DFT results

formula; space group; case; functional; result
Sn3S2Te4; P3m1, No. 156; -; vdW-DF-C09; computed electronic band gap 0.00 eV
Ti3Cr2C2N3; I4mm, No. 107; -; r2SCAN meta-GGA; E_f -1.15 eV atom⁻¹
Fe5Pt4Co; P4/mmm, No. 123; -; GGA-PBEsol; "transverse acoustic velocity vT in polycrystalline form 2.690 km s⁻¹; Debye temperature (elastic) 381.1 K"
Ag2InF5; Cmcm, No. 63; ε_biax = +1% in the (010) plane, all other strains zero; HSE06 hybrid DFT; computed electronic band gap 2.98 eV